First-principles data

r2SCAN run on PtP2O7 (platinum(IV) pyrophosphate) (P-1) finished: static relative permittivity = 6.2
r2SCAN+U run on MnV(P2O7)2 (P1) (remark: without LO-TO splitting) finished: ω_max(Γ) = 1252 cm^-1